First-principles data

At the r²SCAN level, SnMgN2 (I-42d, No. 122) shows a number of electrons in occupied 5s states per Sn atom of 1.0, an occupied Sn 5s band centre relative to the VBM of -7.87 eV, a number of electrons in occupied 5p states per Sn atom of 1.2, an occupied Sn 5p band centre relative to the VBM of -2.94 eV, a number of electrons in occupied 2p states per N atom of 4.6 and an occupied N 2p band centre relative to the VBM of -1.86 eV.
At the r2SCAN+U level, GaNiFrF6 (Imma, No. 74) shows a number of electrons in occupied 3d states per Ni atom of 8.1, an occupied Ni 3d band centre relative to the VBM of -1.64 eV, a number of electrons in occupied 4s states per Ga atom of 0.4, an occupied Ga 4s band centre relative to the VBM of -6.96 eV, a number of electrons in occupied 4p states per Ga atom of 0.6 and an occupied Ga 4p band centre relative to the VBM of -4.91 eV.
According to r²SCAN, RhPdSe3 (R-3, No. 148) has a number of electrons in occupied 4d states per Pd atom of 8.9, an EF-referenced center of mass of the occupied Pd 4d partial DOS of -3.60 eV, a number of electrons in occupied 4d states per Rh atom of 8.0, an EF-referenced center of mass of the occupied Rh 4d partial DOS of -2.86 eV, a number of electrons in occupied 4p states per Se atom of 4.3 and an EF-referenced center of mass of the occupied Se 4p partial DOS of -3.76 eV.
According to r²SCAN, W3V2Ta3 (Immm, No. 71) has a number of electrons in occupied 5d states per Ta atom of 4.0, an EF-referenced center of mass of the occupied Ta 5d partial DOS of -2.17 eV, a number of electrons in occupied 3d states per V atom of 3.9, an EF-referenced center of mass of the occupied V 3d partial DOS of -1.40 eV, a number of electrons in occupied 5d states per W atom of 5.1 and an EF-referenced center of mass of the occupied W 5d partial DOS of -2.10 eV.
According to r²SCAN, Rh3AgCa2O8 (R3m, No. 160) has a number of electrons in occupied 4d states per Ag atom of 9.8, an occupied Ag 4d band centre relative to the VBM of -2.52 eV, a number of electrons in occupied 4d states per Rh atom of 7.1, an occupied Rh 4d band centre relative to the VBM of -2.80 eV, a number of electrons in occupied 2p states per O atom of 5.0 and an occupied O 2p band centre relative to the VBM of -3.89 eV.
At the r2SCAN+rVV10 level, C7H13O8N (P1, No. 1) shows a number of electrons in occupied 2p states per C atom of 2.4, an occupied C 2p band centre relative to the VBM of -5.12 eV, a number of electrons in occupied 1s states per H atom of 0.6, an occupied H 1s band centre relative to the VBM of -5.69 eV, a number of electrons in occupied 2p states per O atom of 4.7 and an occupied O 2p band centre relative to the VBM of -3.18 eV.
At the r²SCAN level, MnGa2TeS3 (P1) shows a number of electrons in occupied 3d states per Mn atom of 5.3, an occupied Mn 3d band centre relative to the VBM of -2.68 eV, a number of electrons in occupied 4s states per Ga atom of 1.0, an occupied Ga 4s band centre relative to the VBM of -7.53 eV, a number of electrons in occupied 4p states per Ga atom of 1.7 and a number of electrons in occupied 5s states per Te atom of 1.7.
According to r²SCAN, CoNi8Cu2 (C2/m) has a number of electrons in occupied 3d states per Co atom of 7.7, an EF-referenced center of mass of the occupied Co 3d partial DOS of -3.11 eV, a number of electrons in occupied 3d states per Ni atom of 8.8, an EF-referenced center of mass of the occupied Ni 3d partial DOS of -2.25 eV, a number of electrons in occupied 3d states per Cu atom of 9.7 and an EF-referenced center of mass of the occupied Cu 3d partial DOS of -3.09 eV.
According to r²SCAN, CoFeCaAs2 (I-4m2, No. 119) has a number of electrons in occupied 4p states per As atom of 4.1 and an EF-referenced center of mass of the occupied As 4p partial DOS of -4.15 eV.
According to r²SCAN, Mg3Pd2AuGa3 (P-62m) has a number of electrons in occupied 4p states per Ga atom of 2.6 and an EF-referenced center of mass of the occupied Ga 4p partial DOS of -3.29 eV.
According to r²SCAN, Pt3Sc5 (P6_3/mcm, No. 193) has a number of electrons in occupied 3d states per Sc atom of 1.8, an EF-referenced center of mass of the occupied Sc 3d partial DOS of -2.14 eV, a number of electrons in occupied 5d states per Pt atom of 9.0 and an EF-referenced center of mass of the occupied Pt 5d partial DOS of -3.90 eV.
At the r²SCAN level, Sr8Pd3Ag2 (Cmmm) shows a number of electrons in occupied 4d states per Pd atom of 9.7, an EF-referenced center of mass of the occupied Pd 4d partial DOS of -2.77 eV, a number of electrons in occupied 4d states per Ag atom of 9.9 and an EF-referenced center of mass of the occupied Ag 4d partial DOS of -5.14 eV.
According to r²SCAN, Cr5Mo4 (I4/mmm, No. 139) has a number of electrons in occupied 4d states per Mo atom of 5.2, an EF-referenced center of mass of the occupied Mo 4d partial DOS of -2.85 eV, a number of electrons in occupied 3d states per Cr atom of 5.0 and an EF-referenced center of mass of the occupied Cr 3d partial DOS of -2.37 eV.
According to r²SCAN, RuIn2BiO8 (Cmmm, No. 65) has a number of electrons in occupied 5p states per In atom of 0.7, an occupied In 5p band centre relative to the VBM of -4.00 eV, a number of electrons in occupied 4d states per Ru atom of 5.6, an occupied Ru 4d band centre relative to the VBM of -3.94 eV, a number of electrons in occupied 2p states per O atom of 4.9 and an occupied O 2p band centre relative to the VBM of -3.09 eV.
According to r2SCAN+U, NpCs4F10 (I4/m, No. 87) has a number of electrons in occupied 5p states per Cs atom of 5.9, an occupied Cs 5p band centre relative to the VBM of -5.39 eV, a number of electrons in occupied 6d states per Np atom of 1.3, an occupied Np 6d band centre relative to the VBM of -4.70 eV, a number of electrons in occupied 5f states per Np atom of 3.2 and an occupied Np 5f band centre relative to the VBM of -3.11 eV.
According to r²SCAN, Ga2InPd2La (P-3m1, No. 164) has a number of electrons in occupied 4p states per Ga atom of 2.1 and an EF-referenced center of mass of the occupied Ga 4p partial DOS of -2.63 eV.
At the r²SCAN level, SrF4 (C2/m, No. 12) shows a number of electrons in occupied 2p states per F atom of 5.4 and an occupied F 2p band centre relative to the VBM of -1.74 eV.
At the r2SCAN+U+rVV10 level, FeCsI4 (Ccce, No. 68) shows a number of electrons in occupied 5p states per Cs atom of 6.0, an occupied Cs 5p band centre relative to the VBM of -7.36 eV, a number of electrons in occupied 3d states per Fe atom of 6.1, an occupied Fe 3d band centre relative to the VBM of -5.44 eV, a number of electrons in occupied 5p states per I atom of 5.5 and an occupied I 5p band centre relative to the VBM of -1.34 eV.
At the r²SCAN level, YAgW2O8 (P2/c) shows a number of electrons in occupied 2p states per O atom of 4.8 and an occupied O 2p band centre relative to the VBM of -3.83 eV.
According to r2SCAN+rVV10, AlRb3P2 (Ibam, No. 72) has a number of electrons in occupied 4p states per Rb atom of 6.0, an occupied Rb 4p band centre relative to the VBM of -12.29 eV, a number of electrons in occupied 3p states per Al atom of 1.9, a number of electrons in occupied 3p states per P atom of 4.5 and an occupied P 3p band centre relative to the VBM of -1.47 eV.
According to r²SCAN, CoCu6GeS8 (F-43m, No. 216) has a number of electrons in occupied 4p states per Ge atom of 2.2, a number of electrons in occupied 3p states per S atom of 4.8 and an EF-referenced center of mass of the occupied S 3p partial DOS of -3.90 eV.
According to r²SCAN, In3ZnSc5 (P6_3/mcm, No. 193) has a number of electrons in occupied 5p states per In atom of 2.8 and an EF-referenced center of mass of the occupied In 5p partial DOS of -1.81 eV.
At the r2SCAN+rVV10 level, InScZnSe3 (P2_1/m, No. 11) shows a number of electrons in occupied 3d states per Zn atom of 10, an occupied Zn 3d band centre relative to the VBM of -7.37 eV, a number of electrons in occupied 3d states per Sc atom of 1.6, a number of electrons in occupied 5s states per In atom of 1.9, an occupied In 5s band centre relative to the VBM of -3.25 eV and a number of electrons in occupied 5p states per In atom of 1.0.
According to r2SCAN+rVV10, C4H24B2MgN4 (P2_12_12, No. 18) has a number of electrons in occupied 2p states per C atom of 2.9 and an occupied C 2p band centre relative to the VBM of -4.26 eV.